Computed values

crystal; system; functional; softest optical mode frequency at q = 0 (negative if unstable) [1/cm]
Ti2N2FBr; sheet, +1% biaxial strain in its plane; PBEsol; -160.0